First-principles data

We ran r2SCAN-L on monoclinic Al8Ga3InAs12 in Cm (remark: doubtful: it includes the strain energy of another functional's geometry) and found that its mixing energy relative to InAl2As3 and GaAl2As3 in the Imm2 structure is 2.402 meV/atom.